## ordered H₂Mg₀.₅Cd₀.₅O₂ (space group C2/m)
DFT-HSE06 results
remark: doubtful: it includes the strain energy of another functional's geometry
energy of mixing from H2CdO2 and H2MgO2 in the P-3m1 structure: 15.54 meV/atom